{"compound": "K4OBr2", "space_group": "I4/mmm", "method": "r²SCAN+rVV10", "compression modulus [GPa]": 20}